monoclinic Ba₂Mg₃Pt₂(110) (space group C2/m), 4.0 Å thick
functional: r²SCAN
work function Φ: 2.08 eV

tetragonal YbAg₂Si₂(100) (space group I4/mmm), 4.1 Å thick
functional: HISS
work function Φ: 3.98 eV